Calculated properties

## tetragonal CoYSr2O6 in I4/mmm
r2SCAN+U results
avg. Bader charge (Sr): 1.63 e
avg. Bader charge (Y): 2.15 e
avg. Bader charge (Co): 1.85 e
avg. Bader charge (O): -1.21 e

## monoclinic TiMnLaCaO6 in Pc
r2SCAN+U results
C44: 100 GPa
C55: 99.8 GPa
C66: -111 GPa
C15: -11.9 GPa
C25: 6.3 GPa
C35: -8.7 GPa

## orthorhombic Rh2Mg3Ba in Cmcm
r²SCAN results
imaginary part of the interband dielectric function at 3 eV: 7.0
imaginary part of the interband dielectric function at 5 eV: 3.8

## V2MoFe in P4/mmm
r²SCAN results
absorption cross section per particle volume (C_abs/V) for a small sphere immersed in water, 400 to 700 nm: 9.2 μm²/μm³
absorption cross section per particle volume (C_abs/V) for a small sphere immersed in water, 700 to 1350 nm: 4.1 μm²/μm³

## tetragonal Pd4YLaSi4 in P4/mmm
r²SCAN results
V/N: 17.6 Å^3/atom

## hexagonal GaHf4C2As in P-6m2
r²SCAN results
average Bader volume of Hf: 13.1 Å3
average Bader volume of Ga: 24.4 Å3
average Bader volume of C: 14.5 Å3
average Bader volume of As: 22.3 Å3

## monoclinic Fe3MnP4 in Pm
r²SCAN results
N(EF): 0.42 per eV per atom

## SrLaY2S4 in P2/m
r²SCAN results
daylight transmittance of a 10 nm film: 80 %
spectral width of the hyperbolic regime: 0.00 eV
interband ε2 averaged over 800–2500 nm: 7.8

## tetragonal Au5Cs8At in I-4
r²SCAN results
partial DOS of Au 5d states at EF per eV and Au atom: 0.008
partial DOS of At 6p states at EF per eV and At atom: 0.13

## cubic AlCu4 in P213
r²SCAN results
bulk modulus B0: 145 GPa

## rhombohedral Hf4AgS8 in R-3m
r²SCAN results
N(EF): 0.36 per eV per atom

## orthorhombic GaRhPt2 in Fmmm
r²SCAN results
EFG tensor eigenvalue Vzz for Rh: -3.41 ×10²¹ V/m²
asymmetry parameter η of the Rh EFG tensor: 0.28
EFG tensor eigenvalue Vzz for Ga: -5.22 ×10²¹ V/m²
asymmetry parameter η of the Ga EFG tensor: 0.07
abs(CQ) for Ga: 21.6 MHz
frequency of the uppermost Ga NQR line: 10.8 MHz

## cubic MnAg6GeS8 in F-43m
r²SCAN results
avg. Bader charge (Ag): 0.49 e
avg. Bader charge (Mn): 1.22 e
avg. Bader charge (Ge): 1.43 e
avg. Bader charge (S): -0.70 e

## marokite (Mn2CaO4)
r2SCAN+U results
energy offset ΔE to the next same-spin valence band: 0.00 eV

## rhombohedral PbZrB2O6 in R-3c
r2SCAN shifted to the HSE06 gap + spin-orbit coupling results
ordinary refractive index at 589 nm: 2.03
refractive index nc at 589 nm: 1.96

## monoclinic Sn3NiY2 in Cm
r²SCAN results
C44: 38.7 GPa
C55: 29.6 GPa
C66: 37.3 GPa
C15: -6.5 GPa
C25: 8.3 GPa
C35: -1.9 GPa

## orthorhombic Fe3Cr in Immm
r²SCAN results
avg. Bader charge (Cr): 0.43 e
avg. Bader charge (Fe): -0.14 e

## monoclinic Zn2Au4Cu5 in P2/m
r²SCAN results
V/N: 14.4 Å^3/atom

## monoclinic Ga2Zn4Sr3 in C2/m
r²SCAN results
C46: 9.4 GPa

## D022 Ni3Ta
r²SCAN results
absorption cross section per particle volume (C_abs/V) for a small sphere immersed in water, 400 to 700 nm: 7.2 μm²/μm³
absorption cross section per particle volume (C_abs/V) for a small sphere immersed in water, 700 to 1350 nm: 3.3 μm²/μm³

## tetragonal AuCu2Ti2 in P4/mbm
r²SCAN results
N(EF): 0.96 per eV per atom

## monoclinic Ga5Zn7 in C2/m
r²SCAN results
first-neighbor distance r(Zn–Zn): 2.63 Å
Zn–Ga nearest-neighbor distance: 2.65 Å

## cubic ZnRuNiSc in F-43m
r²SCAN results
intraband plasma frequency: 5.05 eV
rms band velocity at the Fermi level: 4.65 ×10⁵ m/s
λ × ρ0: 9.22 ×10⁻¹⁶ Ω m²

## tetragonal Zn2Au2Sb in I4/mmm
r²SCAN results
formation energy: -0.08 eV per atom